1. low-density amorphous InGaZnO₄ (4.75 g/cm³), O atom (bonded to 3 In; 3.23 Å from the defect) at an O vacancy holding one H (charge -1; as H on metal; the missing O was bonded to 2 In, 1 Ga and 1 Zn; nearest metals Zn at 2.1 Å, Ga at 2.2 Å, In at 2.6 Å, Ga at 3.2 Å and In at 3.2 Å): r2SCAN (remark: not checked against measurements; a learned potential made the glass; it may ionize in a larger cell; metals trap two of the electrons, and in HSE06 such forms are almost never as stable as charge +1; includes a lasting rearrangement of the glass; without the cell's charged background, about 0.2 eV higher per unit of positive charge; with the core hole its sign may differ) initial-state O 1s binding-energy shift (relative to its element's mean in the defect-free film) 0.11 eV, initial-state O 1s binding-energy shift (relative to the same atom without the defect) 0.18 eV